AlN(10-10)-supported Bi_4 cluster (bare support), unreacted adsorbed state / PBEsol (remark: the same calculation in r2SCAN+rVV10 missed its lab check) / energy of the heaped or upright form less the flat-lying form 0.76 eV